We ran hybrid DFT (HSE06) on Dy$_{4}$Te$_{3}$S$_{4}$ [C2/m, no. 12] (remark: 4f levels left out) and found that its calculated E$_{g}$ is 2.11 eV.

We ran DFT (r2SCAN) on Si: the Si(001) surface with 1 F, 1 Ge and 1 H added, and 1 Si removed, structure 5c8536 and found that its relative energy (starting structure = 0) is -0.42 eV.

When ThZrN$_{2}$ [R$\bar{3}$m, no. 166] is calculated with DFT (r2SCAN), the volume is 14.3 Å3/atom.

We ran r²SCAN+rVV10 on the (110) surface of MoSi2-type Zr2Pd [I4/mmm] and found that its vacuum work function is 3.86 eV.

When Lu$_{4}$Pd$_{3}$ [I4/mmm, no. 139] (species: H2) is calculated with DFT (r2SCAN), the energy release (−ΔE) on reactive uptake of H$_{2}$ is 2.19 eV per molecule and the first-step gravimetric H$_{2}$ capacity is 0.20 %.

We ran r²SCAN+rVV10 on a LaRhSi$_{2}$(021) slab [Cmcm, no. 63] and found that its vacuum work function is 2.89 eV.

When a WMnB(201) slab [Pnma, no. 62] is calculated with DFT (r2SCAN), the vacuum work function is 4.43 eV.

We ran DFT (r2SCAN) on Zr$_{8}$Pd$_{4}$H [P$\bar{4}$2m, no. 111] (spin polarization neglected) and found that its density is 7.89 g/cm³, its cohesion energy is 5.45 eV per atom and its DOS at the Fermi level is 0.661 per eV per atom.

We ran DFT-PBE on a Heusler ScAg$_{2}$In(110) slab and found that its surface energy is 1.04 J/m^2.

We ran HSE (32% exact exchange) on −2%-strained Al$_{14}$Ga$_{32}$In$_{2}$N$_{48}$ containing C as an impurity and found that its formation energy relative to the unstrained binary compounds is 72 meV per cation.

We ran DFT (r2SCAN) on CsPt$_{2}$Au [R$\bar{3}$m, no. 166] and found that its density is 10.28 g/cm³, its decomposition energy (negative if stable) is 16 meV atom⁻¹, its cohesion energy is 4.09 eV per atom and its DOS at the Fermi level is 0.41 per eV per atom.

We ran DFT (r2SCAN) on Y$_{2}$Ru$_{2}$Al [P4/mbm, no. 127] and found that its density is 6.80 g/cm³, its decomposition energy (negative if stable) is 49 meV atom⁻¹, its cohesion energy is 5.34 eV per atom and its DOS at the Fermi level is 0.43 per eV per atom.

We ran PBEsol on HfO2: monoclinic HfO2 with 1 Ti added, and 1 Hf and 1 O removed, structure fd3c45 and found that its relative energy (starting structure = 0) is -0.35 eV.

We ran r²SCAN+rVV10 on BaCN$_{2}$ [Pa$\bar{3}$, no. 205] and found that its magnetization M is 0.00 μ_B/atom.

We ran band alignment in G0W0 (on r²SCAN's bands) on an YOF(0001) slab [P$\bar{3}$m1, no. 164] and found that its G₀W₀ ionisation potential (IP) is 8.19 eV and its G0W0 electron affinity of the most stable surface is 0.79 eV.

We ran r²SCAN+rVV10 on the (01-12) surface of TbAlCl6 [R-3] and found that its E$_{ads}$ of CO (this calculation's functional) is -0.64 eV.